Relaxed structures from a DFT study of Ag on Ge's site at the 90° Shockley partial in Ge (Fd-3m)

They can include metastable forms and reference structures, such as a clean host or a free molecule. Learned potentials proposed many of the starting structures, and made any amorphous part.

The defect in the dipole's cell (AgGe575, charge -1), relaxed in r2SCAN:
576
Lattice="19.6782 -19.7375 0.0104 21.9969 19.7375 -0.0297 0 0 16.0607" pbc="T T T"
Ge 20.506 -16.856 0.013
Ge 22.787 -16.02 0.012
Ge 15.747 -13.551 0.007
Ge 22.696 -13.563 0.008
Ge 18.063 -12.73 0.009
Ge 24.975 -12.699 0.005
Ge 11.014 -10.288 0.009
Ge 18.027 -10.263 0.007
Ge 24.946 -10.258 0.002
Ge 20.347 -9.448 0.005
Ge 20.375 -6.985 0.007
Ge 15.733 -6.154 0.001
Ge 22.698 -6.166 0.004
Ge 29.572 -6.219 0.009
Ge 8.611 -6.145 0.007
Ge 29.593 -3.784 0.019
Ge 36.287 -3.772 -0.011
Ge 15.834 -3.685 0.001
Ge 22.801 -3.703 0.003
Ge 3.823 -2.879 0.02
Ge 18.207 -2.875 0.002
Ge 25.131 -2.882 -0.004
Ge 18.526 -0.423 0.009
Ge 1.123 0.414 0.034
Ge 20.862 0.417 -0.007
Ge 28.285 2.766 -0.013
Ge 7.676 2.917 -0.006
Ge 21.166 2.869 0.003
Ge 35.546 2.857 -0.008
Ge 14.362 3.02 0.016
Ge 23.519 3.693 0.005
Ge 37.847 3.719 -0.02
Ge 16.665 3.768 0.004
Ge 30.677 6.065 0.012
Ge 16.724 6.205 0.007
Ge 23.622 6.156 0
Ge 33.014 6.948 -0.015
Ge 19.03 7.009 0
Ge 25.968 6.958 0.006
Ge 25.989 9.431 -0.002
Ge 12.158 9.46 -0.012
Ge 19.046 9.458 0.003
Ge 14.452 10.272 0.027
Ge 21.351 10.282 -0.006
Ge 28.321 10.254 0.008
Ge 21.31 12.74 -0.008
Ge 28.289 12.734 -0.006
Ge 16.703 13.527 -0.012
Ge 23.616 13.561 -0.011
Ge 23.516 16.023 -0.012
Ge 18.869 16.84 -0.013
Ge 31.872 -2.931 0.129
Ge 3.49 -0.415 0.082
Ge 7.949 0.448 0.071
Ge 30.712 3.554 0.092
Ge 14.415 12.71 0.064
Ge 13.925 0.643 0.275
Ge 32.319 -0.524 0.498
Ge 11.606 0.65 1.304
Ge 34.648 -0.583 1.721
Ge 11.046 3.002 1.841
Ge 12.198 -6.081 1.941
Ge 12.232 -3.576 1.874
Ge 24.354 0.394 1.942
Ge 8.719 7.067 1.937
Ge 17.046 -16.849 2.017
Ge 19.34 -16.016 2.022
Ge 19.235 -13.56 2.016
Ge 26.127 -13.528 1.998
Ge 14.541 -12.749 2.015
Ge 21.536 -12.738 2.014
Ge 14.524 -10.266 2.008
Ge 21.497 -10.284 2.011
Ge 28.377 -10.248 1.983
Ge 23.798 -9.457 2.012
Ge 30.69 -9.491 2.005
Ge 9.843 -9.437 2.022
Ge 16.856 -9.443 2.018
Ge 30.675 -7.072 2.014
Ge 16.883 -6.968 2.021
Ge 23.817 -7.012 2.011
Ge 9.844 -6.927 2.01
Ge 19.226 -6.161 2.017
Ge 26.122 -6.209 2.004
Ge 26.185 -3.771 2.004
Ge 5.029 -3.691 2.033
Ge 19.33 -3.696 2.021
Ge 28.488 -3.021 2.04
Ge 35.164 -2.966 2.003
Ge 21.678 -2.874 2.01
Ge 7.351 -2.828 2.042
Ge 14.678 -2.814 1.987
Ge 28.931 -0.641 1.988
Ge 21.977 -0.42 1.992
Ge 17.494 0.426 2.039
Ge 39.348 0.422 1.986
Ge 24.686 2.847 1.995
Ge 4.266 2.885 2.013
Ge 17.726 2.883 2.015
Ge 27.093 3.613 1.995
Ge 34.265 3.64 1.987
Ge 20.05 3.705 2.011
Ge 6.511 3.767 1.979
Ge 13.276 3.899 1.997
Ge 27.152 6.102 1.997
Ge 34.213 6.125 1.987
Ge 20.152 6.163 2.006
Ge 13.302 6.304 2.01
Ge 29.515 6.905 2.034
Ge 15.61 7.042 2.014
Ge 22.474 6.99 2.004
Ge 29.515 9.413 2.01
Ge 15.607 9.471 2.025
Ge 22.502 9.453 2.003
Ge 17.9 10.289 2.007
Ge 24.826 10.272 2.001
Ge 17.853 12.735 2.006
Ge 24.794 12.741 1.999
Ge 20.143 13.56 1.999
Ge 27.114 13.577 2.001
Ge 20.035 16.012 1.991
Ge 22.318 16.847 1.99
Ge 22.001 19.31 2
Ge 32.942 -6.222 2.097
Ge 15.18 -0.383 2.084
Ge 4.667 0.433 2.087
Ge 31.957 2.69 2.082
Ge 32.889 -3.781 2.172
Ge 7.082 -0.357 2.196
Ag 31.179 0.333 2.494
Ge 11.742 -0.356 3.608
Ge 35.706 0.368 3.814
Ge 11.128 -2.764 3.909
Ge 38.136 -0.429 3.928
Ge 27.737 0.309 3.919
Ge 9.89 3.854 3.862
Ge 9.876 6.277 3.921
Ge 20.514 -16.851 4.029
Ge 22.793 -16.012 4.03
Ge 15.736 -13.576 4.019
Ge 22.693 -13.561 4.022
Ge 18.054 -12.747 4.023
Ge 24.98 -12.731 4.017
Ge 11.011 -10.3 4.026
Ge 18.025 -10.28 4.02
Ge 24.94 -10.288 4.016
Ge 20.345 -9.461 4.019
Ge 27.233 -9.467 4.001
Ge 13.339 -9.422 4.007
Ge 20.375 -6.998 4.019
Ge 27.235 -7.04 4.015
Ge 13.352 -6.919 3.985
Ge 29.547 -6.303 4.027
Ge 22.694 -6.172 4.017
Ge 8.681 -6.057 4.028
Ge 15.714 -6.126 4.026
Ge 29.565 -3.901 4.042
Ge 22.797 -3.714 4.015
Ge 36.299 -3.746 4.028
Ge 15.788 -3.645 4.034
Ge 8.667 -3.535 4.022
Ge 3.792 -2.889 4.028
Ge 18.183 -2.86 4.029
Ge 25.118 -2.893 4.011
Ge 3.469 -0.425 4.034
Ge 25.388 -0.439 3.975
Ge 1.14 0.422 4.008
Ge 20.878 0.415 4.032
Ge 28.237 2.754 4.015
Ge 35.503 2.848 3.976
Ge 14.299 2.909 3.981
Ge 21.178 2.87 4.013
Ge 7.625 3.015 4.013
Ge 16.611 3.715 4.017
Ge 23.532 3.69 3.999
Ge 37.823 3.691 3.993
Ge 16.702 6.169 4.018
Ge 23.634 6.159 4.003
Ge 33.006 6.931 4.004
Ge 19.013 6.986 4.011
Ge 25.983 6.964 3.996
Ge 12.163 7.073 4.014
Ge 19.035 9.439 4.008
Ge 26.008 9.447 4.001
Ge 12.153 9.491 4.022
Ge 14.459 10.266 4.034
Ge 21.34 10.27 4.01
Ge 28.346 10.287 4.007
Ge 21.3 12.729 4.005
Ge 28.337 12.785 4.001
Ge 16.701 13.545 4.017
Ge 23.604 13.55 4.002
Ge 23.494 16.009 3.996
Ge 18.875 16.858 3.991
Ge 18.504 -0.407 4.086
Ge 14.037 0.447 4.063
Ge 30.699 3.509 4.066
Ge 30.667 6.037 4.064
Ge 14.429 12.693 4.061
Ge 31.757 -2.904 4.215
Ge 8.051 0.626 4.299
Ge 31.112 -0.553 4.843
Ge 10.361 0.64 5.342
Ge 28.851 -0.675 5.843
Ge 39.331 0.409 5.934
Ge 10.927 2.981 5.87
Ge 17.025 -16.862 6.033
Ge 19.326 -16.03 6.037
Ge 19.227 -13.569 6.034
Ge 26.126 -13.514 6.039
Ge 14.555 -12.739 6.025
Ge 21.53 -12.746 6.032
Ge 14.529 -10.26 6.012
Ge 21.491 -10.29 6.03
Ge 28.386 -10.262 6.002
Ge 23.792 -9.467 6.023
Ge 30.686 -9.466 6.04
Ge 9.839 -9.444 6.033
Ge 16.861 -9.445 6.025
Ge 16.89 -6.975 6.022
Ge 23.806 -7.022 6.027
Ge 9.842 -6.938 6.033
Ge 19.231 -6.166 6.025
Ge 26.108 -6.221 6.022
Ge 12.19 -6.089 6.009
Ge 26.157 -3.791 6.028
Ge 5.01 -3.714 6.024
Ge 19.339 -3.704 6.024
Ge 12.218 -3.586 5.985
Ge 28.452 -3.053 6.025
Ge 21.686 -2.876 6.023
Ge 35.149 -2.909 6.027
Ge 7.312 -2.825 6.017
Ge 21.993 -0.424 6.029
Ge 34.852 -0.442 5.952
Ge 24.333 0.41 6
Ge 4.273 2.897 6.026
Ge 17.712 2.876 6.027
Ge 24.662 2.863 6.012
Ge 13.238 3.743 5.997
Ge 20.047 3.697 6.017
Ge 27.049 3.652 5.99
Ge 34.314 3.667 6.02
Ge 6.523 3.79 6.042
Ge 27.131 6.13 6.01
Ge 34.234 6.143 6.008
Ge 13.271 6.189 6.005
Ge 20.149 6.16 6.018
Ge 29.483 6.947 6.032
Ge 8.735 7.044 5.957
Ge 15.576 6.998 6.024
Ge 22.477 6.979 6.012
Ge 15.59 9.441 6.037
Ge 22.501 9.443 6.013
Ge 29.502 9.44 6.022
Ge 17.892 10.256 6.015
Ge 24.825 10.258 6.01
Ge 17.857 12.701 6.008
Ge 24.787 12.727 6.006
Ge 20.14 13.559 6.009
Ge 27.105 13.557 6.007
Ge 20.041 16.018 6.002
Ge 22.327 16.85 6.003
Ge 22.024 19.318 5.977
Ge 30.68 -7.048 6.051
Ge 32.972 -6.253 6.086
Ge 32.929 -3.829 6.13
Ge 14.631 -2.812 6.067
Ge 6.802 -0.386 6.126
Ge 4.499 0.43 6.064
Ge 17.324 0.432 6.095
Ge 32 2.782 6.127
Ge 14.897 -0.345 6.202
Ge 32.58 0.371 6.504
Ge 10.227 -0.39 7.621
Ge 10.847 -2.802 7.915
Ge 27.888 0.337 7.89
Ge 36.023 0.376 7.92
Ge 9.893 3.84 7.911
Ge 20.511 -16.856 8.043
Ge 22.791 -16.019 8.043
Ge 15.737 -13.565 8.039
Ge 22.699 -13.561 8.039
Ge 18.055 -12.737 8.042
Ge 24.978 -12.696 8.037
Ge 11.007 -10.299 8.043
Ge 18.022 -10.27 8.038
Ge 24.949 -10.254 8.034
Ge 13.344 -9.454 8.022
Ge 20.343 -9.451 8.037
Ge 27.251 -9.436 8.01
Ge 13.375 -6.965 7.999
Ge 20.371 -6.988 8.039
Ge 27.269 -6.997 8.026
Ge 15.73 -6.158 8.031
Ge 22.694 -6.166 8.035
Ge 8.609 -6.144 8.037
Ge 36.311 -3.79 8.005
Ge 8.523 -3.668 8.026
Ge 15.832 -3.688 8.032
Ge 22.795 -3.704 8.039
Ge 3.821 -2.881 8.047
Ge 18.204 -2.877 8.032
Ge 25.123 -2.883 8.031
Ge 18.527 -0.424 8.039
Ge 25.485 -0.434 7.975
Ge 38.33 -0.433 7.983
Ge 20.864 0.416 8.018
Ge 28.211 2.802 7.988
Ge 35.526 2.818 8.025
Ge 7.676 2.915 8.024
Ge 21.166 2.869 8.028
Ge 14.364 3.019 8.046
Ge 23.519 3.693 8.022
Ge 37.828 3.706 8.023
Ge 16.667 3.769 8.032
Ge 30.65 6.082 8.036
Ge 16.724 6.207 8.033
Ge 23.62 6.156 8.025
Ge 9.869 6.261 7.965
Ge 32.999 6.931 8.013
Ge 12.169 7.034 8.009
Ge 19.032 7.009 8.027
Ge 25.966 6.956 8.022
Ge 25.988 9.43 8.022
Ge 12.162 9.454 8.017
Ge 19.046 9.459 8.027
Ge 21.352 10.28 8.021
Ge 28.318 10.255 8.031
Ge 21.309 12.738 8.017
Ge 28.287 12.734 8.021
Ge 16.715 13.513 8.013
Ge 23.616 13.559 8.016
Ge 23.514 16.021 8.013
Ge 18.885 16.837 8.012
Ge 29.577 -6.197 8.052
Ge 29.609 -3.753 8.061
Ge 3.491 -0.417 8.107
Ge 1.126 0.413 8.054
Ge 7.947 0.447 8.101
Ge 30.628 3.579 8.051
Ge 14.459 10.259 8.05
Ge 14.429 12.692 8.082
Ge 31.918 -2.972 8.183
Ge 13.927 0.642 8.304
Ge 32.501 -0.64 8.759
Ge 11.607 0.649 9.333
Ge 34.806 -0.629 9.777
Ge 12.231 -3.576 9.903
Ge 11.048 3.001 9.871
Ge 17.053 -16.852 10.046
Ge 19.239 -13.557 10.045
Ge 26.128 -13.53 10.028
Ge 14.506 -12.796 10.044
Ge 21.541 -12.732 10.043
Ge 14.502 -10.298 10.038
Ge 21.504 -10.275 10.041
Ge 28.379 -10.253 10.013
Ge 16.84 -9.463 10.048
Ge 30.693 -9.5 10.033
Ge 23.807 -9.441 10.042
Ge 30.683 -7.082 10.041
Ge 23.832 -6.99 10.041
Ge 9.842 -6.926 10.04
Ge 19.216 -6.17 10.048
Ge 26.141 -6.173 10.034
Ge 12.195 -6.081 9.971
Ge 26.228 -3.72 10.037
Ge 35.22 -3.022 10.042
Ge 21.668 -2.876 10.043
Ge 14.676 -2.814 10.017
Ge 28.786 -0.46 10
Ge 21.958 -0.42 10.03
Ge 24.324 0.404 9.984
Ge 39.375 0.421 10.007
Ge 4.268 2.884 10.043
Ge 17.729 2.885 10.045
Ge 24.664 2.856 10.028
Ge 34.175 3.526 10.022
Ge 27.062 3.638 10.023
Ge 20.055 3.705 10.041
Ge 6.513 3.765 10.009
Ge 13.278 3.896 10.027
Ge 34.161 6.05 10.017
Ge 27.135 6.12 10.028
Ge 20.153 6.164 10.036
Ge 13.305 6.301 10.04
Ge 15.613 7.038 10.044
Ge 22.477 6.988 10.034
Ge 8.72 7.064 9.967
Ge 29.507 9.426 10.039
Ge 22.501 9.452 10.033
Ge 17.905 10.284 10.037
Ge 24.826 10.267 10.031
Ge 17.861 12.728 10.035
Ge 24.792 12.738 10.029
Ge 20.149 13.555 10.029
Ge 27.112 13.576 10.03
Ge 20.044 16.006 10.019
Ge 22.324 16.844 10.02
Ge 22.019 19.308 10.026
Ge 19.346 -16.014 10.051
Ge 9.839 -9.436 10.051
Ge 16.872 -6.983 10.051
Ge 32.969 -6.281 10.13
Ge 5.026 -3.692 10.063
Ge 19.321 -3.702 10.053
Ge 28.541 -2.923 10.073
Ge 7.349 -2.829 10.072
Ge 15.182 -0.383 10.115
Ge 4.662 0.431 10.117
Ge 17.497 0.427 10.069
Ge 31.708 2.762 10.131
Ge 29.495 6.923 10.059
Ge 15.612 9.466 10.054
Ge 32.951 -3.859 10.183
Ge 7.078 -0.358 10.226
Ge 31.075 0.356 10.434
Ge 11.742 -0.356 11.637
Ge 35.8 0.362 11.85
Ge 11.127 -2.763 11.938
Ge 9.891 3.851 11.892
Ge 15.734 -13.579 12.046
Ge 18.053 -12.748 12.05
Ge 24.981 -12.731 12.046
Ge 18.024 -10.281 12.049
Ge 24.94 -10.287 12.044
Ge 20.345 -9.459 12.048
Ge 27.232 -9.47 12.027
Ge 13.335 -9.426 12.036
Ge 20.376 -6.997 12.048
Ge 27.232 -7.043 12.039
Ge 13.35 -6.921 12.013
Ge 29.542 -6.314 12.043
Ge 22.695 -6.167 12.047
Ge 22.797 -3.709 12.044
Ge 25.118 -2.887 12.04
Ge 25.352 -0.429 12.024
Ge 38.195 -0.433 11.961
Ge 1.139 0.421 12.044
Ge 27.671 0.369 11.991
Ge 35.5 2.831 12.001
Ge 14.3 2.909 12.012
Ge 21.178 2.871 12.05
Ge 7.625 3.013 12.043
Ge 16.613 3.715 12.049
Ge 23.533 3.692 12.044
Ge 37.819 3.69 12.012
Ge 23.631 6.16 12.041
Ge 9.877 6.274 11.951
Ge 33.003 6.927 12.035
Ge 19.014 6.986 12.044
Ge 25.981 6.964 12.041
Ge 12.165 7.067 12.043
Ge 19.036 9.439 12.043
Ge 26.006 9.448 12.037
Ge 12.157 9.484 12.05
Ge 21.341 10.268 12.042
Ge 28.343 10.289 12.043
Ge 21.3 12.727 12.04
Ge 28.335 12.788 12.034
Ge 23.605 13.548 12.035
Ge 23.494 16.008 12.03
Ge 18.895 16.848 12.028
Ge 20.519 -16.852 12.057
Ge 22.796 -16.012 12.059
Ge 22.694 -13.561 12.051
Ge 11.008 -10.301 12.053
Ge 8.679 -6.055 12.058
Ge 15.711 -6.128 12.056
Ge 29.561 -3.91 12.056
Ge 36.327 -3.772 12.076
Ge 15.785 -3.646 12.065
Ge 8.665 -3.534 12.051
Ge 3.792 -2.89 12.061
Ge 18.179 -2.861 12.061
Ge 3.467 -0.426 12.069
Ge 18.501 -0.407 12.121
Ge 14.037 0.447 12.093
Ge 20.874 0.417 12.074
Ge 28.176 2.804 12.071
Ge 30.647 6.086 12.101
Ge 16.703 6.17 12.052
Ge 14.467 10.248 12.071
Ge 14.446 12.67 12.105
Ge 16.717 13.525 12.056
Ge 31.79 -3.01 12.198
Ge 30.616 3.586 12.163
Ge 8.049 0.624 12.33
Ge 31.212 -0.66 12.706
Ge 10.36 0.639 13.372
Ge 28.923 -0.658 13.805
Ge 10.926 2.98 13.901
Ge 14.531 -10.256 14.04
Ge 28.386 -10.264 14.029
Ge 26.117 -6.21 14.047
Ge 12.19 -6.088 14.037
Ge 12.218 -3.585 14.014
Ge 28.476 -3.038 14.038
Ge 7.312 -2.824 14.049
Ge 34.915 -0.44 13.956
Ge 39.334 0.41 13.987
Ge 13.237 3.743 14.028
Ge 34.326 3.679 14.042
Ge 13.271 6.189 14.038
Ge 34.241 6.153 14.038
Ge 8.735 7.042 13.985
Ge 22.476 6.98 14.049
Ge 22.501 9.443 14.048
Ge 24.825 10.259 14.046
Ge 24.787 12.727 14.04
Ge 20.141 13.558 14.046
Ge 27.105 13.558 14.041
Ge 20.044 16.017 14.045
Ge 22.329 16.85 14.041
Ge 22.025 19.317 14.021
Ge 17.029 -16.859 14.055
Ge 19.329 -16.027 14.061
Ge 19.229 -13.567 14.061
Ge 26.125 -13.515 14.068
Ge 14.562 -12.733 14.052
Ge 21.532 -12.743 14.06
Ge 21.494 -10.286 14.059
Ge 23.796 -9.461 14.051
Ge 30.688 -9.471 14.063
Ge 9.839 -9.441 14.063
Ge 16.864 -9.442 14.053
Ge 30.679 -7.053 14.07
Ge 16.891 -6.973 14.051
Ge 23.813 -7.014 14.054
Ge 9.842 -6.936 14.061
Ge 32.972 -6.258 14.115
Ge 19.232 -6.165 14.054
Ge 26.173 -3.774 14.05
Ge 5.01 -3.713 14.057
Ge 19.339 -3.703 14.053
Ge 21.686 -2.874 14.053
Ge 35.149 -2.914 14.051
Ge 14.63 -2.812 14.098
Ge 21.996 -0.423 14.071
Ge 4.497 0.429 14.098
Ge 17.321 0.432 14.129
Ge 24.339 0.411 14.064
Ge 32 2.828 14.141
Ge 4.272 2.897 14.057
Ge 17.712 2.876 14.06
Ge 24.664 2.864 14.063
Ge 20.046 3.698 14.053
Ge 27.052 3.652 14.084
Ge 6.523 3.789 14.072
Ge 27.131 6.131 14.061
Ge 20.149 6.161 14.052
Ge 15.576 6.996 14.061
Ge 29.482 6.953 14.089
Ge 15.591 9.439 14.08
Ge 29.502 9.444 14.059
Ge 17.893 10.254 14.054
Ge 17.859 12.698 14.054
Ge 32.926 -3.834 14.172
Ge 6.801 -0.386 14.159
Ge 14.895 -0.344 14.234
Ge 32.639 0.418 14.318
Ge 10.228 -0.39 15.651
Ge 10.848 -2.802 15.946
Ge 9.893 3.841 15.942
Ge 27.247 -9.442 16.037
Ge 13.379 -6.959 16.028
Ge 25.557 -0.441 16.008
Ge 38.296 -0.431 16.028
Ge 28.021 0.283 15.959
Ge 35.981 0.399 15.979
Ge 9.868 6.263 15.996
Ge 12.167 7.039 16.04
Ge 13.351 -9.445 16.051
Ge 27.261 -7.006 16.053
Ge 8.524 -3.668 16.057
